Simulation summary

bare W(110) slab, reaction MoO2Br2 → MoO2Br* + Br* at a full inhibitor layer of (dimethylamino)trimethylsilane (bound by SiMe3(NMe2) → SiC5H14N* + ½ H2; 2.0 per nm²), lateral cell area 1.48 nm², under 10 Pa of gas
functional: transition-state theory on optB88-vdW//r2SCAN+rVV10
remark: not checked against measurements; a higher saddle may lie on the way; the product can fall back, so it assumes a further step that takes 1 s; with estimated vibrations
log10 of the net rate per site in s⁻¹ at 250 °C, for this reaction in the absence of competing ones: -2.3
log10 of the net rate per site in s⁻¹ at 400 °C, for this reaction in the absence of competing ones: -1.6
log10 of the net rate per site in s⁻¹ at 550 °C, for this reaction in the absence of competing ones: -1.1

clean amorphous HfO2, tetrakis(dimethylamido)hafnium adsorbed on a full inhibitor layer of (dimethylamino)trimethylsilane (bound by SiMe3(NMe2) → SiC3H9* + C2H6N*; 0.8 per nm²), slab cell with a surface area of 1.19 nm²
functional: transition-state theory on optB88-vdW//r2SCAN+rVV10
remark: not checked against measurements; one patch of a glass that a learned potential made; with estimated vibrations
Arrhenius desorption activation energy of the intact molecule at 250 °C: 1.83 eV
log10 k_des (k_des in s⁻¹) for desorption of the intact molecule at 150 °C: 3.9
log10 k_des (k_des in s⁻¹) for desorption of the intact molecule at 250 °C: 8.1
log10 k_des (k_des in s⁻¹) for desorption of the intact molecule at 350 °C: 10.9

TiN(111), with a full layer of O in the places of the next N, and H on one O in three, carrying the product of O-H* + Mo(NMe2)4 → O-Mo(NMe2)3* + HNMe2, reaction Mo(NMe2)3* + H2 → MoH(NMe2)2* + HNMe2, slab cell with a surface area of 0.93 nm²
functional: RPBE//r2SCAN+rVV10
remark: not checked against measurements; the gaseous product is hardly bound there; the precursor's own reaction is doubtful
ΔE_rxn (separated reactants → adsorbed products): 0.80 eV

amorphous SiO2 with 4.1 OH/nm², reaction O-H* + Mo(MeCp)(CO)2(NO) → O-Mo(CO)2(NO)* + MeCpH (Mo(MeCp)(CO)2(NO) = dicarbonyl(methylcyclopentadienyl)(nitrosyl)molybdenum) at a full inhibitor layer of bis(dimethylamino)dimethylsilane (bound by SiMe2(NMe2)2 + H* → SiC4H12N* + C2H7N; 2.1 per nm²), less one molecule per cell,, slab cell with a surface area of 1.45 nm²
functional: ωB97M-V//r2SCAN+rVV10
remark: not checked against measurements; one patch of a glass that a learned potential made; the reference layer relaxed to a lower form; the slab has a lower form
ΔE_rxn (separated reactants → adsorbed products): 0.07 eV
ΔE, separated reactants → separated products: 1.36 eV

bare Ru(0001) slab, bis(cyclopentadienyl)dimethylhafnium adsorbed on a full inhibitor layer of trimethoxy(propyl)silane (bound by Si(nPr)(OMe)3 → SiC6H15O3* + ½ H2; 1.9 per nm²), less one molecule per cell,, slab cell with a surface area of 1.57 nm²
functional: r2SCAN+rVV10
closest approach of the molecule's C to any surface Ru atom: 2.19 angstrom
elevation of the precursor's Hf above the highest non-hydrogen atom of the undisturbed layer: -1.0 angstrom
net molecular charge in the adsorbed state (Bader partitioning): -0.42 e

bare Cu(111), reaction [C3H7O]* + HfCl4 → Cl* + [C3H7O]HfCl3 at a full inhibitor layer of isopropanol (bound by iPrOH → C3H7O* + ½ H2; 3.4 per nm²), 1.48 nm² cell
functional: rev-vdW-DF2//r2SCAN+rVV10
remark: not checked against measurements
ΔE, separated reactants → separated products: -1.00 eV